First-principles data

At the HSE06 on r2SCAN+rVV10 geometries level, polar orthorhombic (Pca21) HfO2 with Ba on 3.12% of the cation sites and compensating vacancies on 1.56% of the O sites ((001) film at 0% biaxial strain, one quasi-random Hf31BaO63 cell, lowest unconstrained path found for polarization reversal in 32 formula units) (remark: not checked against measurements) shows an activation barrier for ferroelectric switching of 39.0 meV per formula unit. At the rev-vdW-DF2//r2SCAN+rVV10 level, the reaction N-HfCl(NH2)2* + NH3 → N-Hf(NH2)3* + HCl (co-reactant's ligand exchange; following N-H* + HfCl4 → N-HfCl3* + HCl and then N-HfCl3* + NH3 → N-HfCl2(NH2)* + HCl and then N-HfCl2(NH2)* + NH3 → N-HfCl(NH2)2* + HCl; the grafted Hf is bonded to one N and three NH2 of the surface) on β-Si3N4(0001) with 6.0 NH2 and 6.0 NH per nm² (1.50 nm² cell) (remark: r2SCAN+rVV10 missed its lab check on barriers) shows an activation energy from the adsorbed state of 0.85 eV, a transition state energy with respect to the isolated reactants of 0.40 eV, a ΔE‡_rev (referenced to an intermediate) of 0.86 eV and an overall barrier height, largest energy difference between any state and a later, higher one, counting desorption of 1.99 eV.